DFT-PBE run on zinc-blende CuBr, (110) face, 6.1 Å thin film finished: conduction band minimum below the vacuum level = 4.04 eV
HSE06@PBE run on P-AuBr, 2D form, thickness of 5 layers finished: conduction band minimum below the vacuum level = 3.38 eV
DFT-PBEsol run on HfSiO4 (I41/amd), (110) surface, 7.0 Å film finished: conduction band minimum below the vacuum level = 3.65 eV
DFT-PBEsol run on ordered In0.75Al0.25N (No. 156), (11-20) face, 3.4 Å thin film finished: conduction band minimum below the vacuum level = 4.27 eV
DFT-r2SCAN run on beta-Sn3N4, (0001) face, 8.7 Å thin film finished: conduction band minimum below the vacuum level = 5.73 eV
DFT (LDA) run on CdI2-type SnSe2, 2D form, thickness of 2 layers finished: conduction band minimum below the vacuum level = 5.53 eV [expt.: SnSe2 (P-3m1): electron affinity = 5.18 eV (n-type)]
DFT (LDA) run on SnSSe (No. 156), 2D form, thickness of 3 layers (remark: doubtful) finished: conduction band minimum below the vacuum level = 5.41 eV
DFT-PBE run on calcium aluminum lead silicide CaAl2PbSi (No. 156), (11-20) face, 8.7 Å thin film finished: conduction band minimum below the vacuum level = 3.50 eV
DFT-PBEsol run on silver copper sulfide AgCuS (No. 62), (010) face, 4.0 Å thin film finished: conduction band minimum below the vacuum level = 3.03 eV
rev-vdW-DF2 run on GeBiSbTe4 (R3m), sheet, 1 layer (remark: doubtful) finished: conduction band minimum below the vacuum level = 4.45 eV
revPBE+D3(BJ) run on In4Te3S, sheet (remark: doubtful) finished: conduction band minimum below the vacuum level = 3.84 eV
DFT-PBEsol run on In6P5As (No. 8), (010) face, 18.8 Å thin film finished: conduction band minimum below the vacuum level = 4.30 eV
r2SCAN+rVV10 run on ordered MoTe1.5S0.5 (No. 8), 2D form, thickness of 2 layers (remark: doubtful) finished: conduction band minimum below the vacuum level = 4.70 eV
DFT-PBEsol run on lithium niobium sulfide LiNbS3 (No. 148), (11-20) face, 6.1 Å thin film finished: conduction band minimum below the vacuum level = 5.50 eV
DFT (LDA) run on CdHg2S3 (P3m1), (11-20) surface, 8.3 Å film finished: conduction band minimum below the vacuum level = 4.83 eV
DFT-PBE run on wurtzite AlN (No. 186), (10-10) face, 8.0 Å thin film finished: conduction band minimum below the vacuum level = 2.96 eV [expt.: AlN (wurtzite, P63mc): electron affinity = 1.9 eV (298 K)]